First-principles data

Task: estimate the LAK on r2SCAN geometries result for an O atom (bonded to 1 In, 1 Ga and 1 Zn; 2.22 Å from the defect) at interstitial H (charge -1; as a hydroxyl; nearest metals In at 2.5 Å, In at 2.5 Å, In at 2.6 Å, Zn at 2.9 Å and Ga at 3.1 Å) in am-InGaZnO₄ (remark: such values missed their lab check; a learned potential made the glass; metals trap two of the electrons, and in HSE06 such forms are almost never as stable as charge +1; includes a lasting rearrangement of the glass).
Answer: quadrupole coupling C_Q of ¹⁷O 4.19 MHz